First-principles data

Compound  Symmetry  Case  Theory  Remark  Magnetic moment [μ_B/atom]
Al4CoNi2Pt  No. 139  ε_biax = -1% in the (001) plane  DFT (PBE)  -  0.1
Ca3Fe2O6  No. 139  -  DFT-LDA  doubtful  0.5